hexagonal LuAu₂ [P6/mmm, no. 191], +3.6% axial strain in the [0001] direction by HSE06 (remark: without LO-TO splitting) → highest zone-center phonon 154 cm⁻¹
Ge6Se5Te [C2/m], at 2 GPa by r2SCAN → lattice constant a 17.37 Å, lattice constant b 3.957 Å, lattice constant c 8.088 Å, density 5.870 g/cm³, mean distance to the nearest neighbour 2.688 Å
monoclinic CrIBr₂ [C2, no. 5], FM by LDA → largest spin moment on one atom 3.287 μB
Lu2ZnSi [P4/mmm] by SevenNet-0 (machine-learned potential) → lowest optical phonon at the zone centre (negative if imaginary) 33.12 cm⁻¹
trigonal MgHfN₂ [P3m1, no. 156], -1.5% biaxial strain in (112̄0), no Poisson relaxation by PBEsol → energy relative to the unstrained cell 7.798 meV/atom, mean in-plane stress, positive in tension -7.006 GPa
ScNi2Cd [Fm-3m] by PBEsol → elastic constant C44 70.00 GPa, Poisson's ratio (Hill average) 0.374
orthorhombic MgZn₃Se₃Te [Amm2, no. 38] by r²SCAN-L → formation energy -0.86 eV per atom
HfSnSi2O8 [I-4m2] by LDA (remark: doubtful: it includes the strain energy of another functional's geometry) → formation energy -2.98 eV per atom